DFT results

crystal, case, functional, remark, min E_seg vs. interstitial solute in bulk Ru (E_seg < 0: segregation favored) [eV]
H solute atom at the [0001]-tilt Σ7 (213̄0) symmetric GB in hexagonal close-packed Ru, one segregated atom for every 0.61 nm² of boundary, RPBE, the same calculation in r2SCAN missed its lab check, -0.27